Formula	Space group	System	Functional	Calculated minimum vertical band gap [eV]
Na2Zn2CSe	#99	under uniaxial strain of +2.4% in the [001] direction, other dimensions fixed	RPBE+D3	0.724
SnGeSb4Te8	-	2D form	SCAN	0.749
In3Al3AsSb5	#25	(001) in-plane biaxial strain of +2%	DFT (LDA)	0.201
ScSbSeTe2	P21/m	-4.5% biaxial strain in the (001) plane	PBE+D3(BJ)	0.606